[DFT-PBE] BaNaP6 (Cm, no. 8), Hf atom occupying a Na lattice site (HfNa), 1/4 substitution: substitution energy = -0.20 eV
[PET-MAD-S 1.6 (machine-learned potential)] Si4C3Ge (Amm2, no. 38), In atom occupying a Si lattice site (InSi) (next to 4 C), 1/16 substitution: substitution energy = -0.08 eV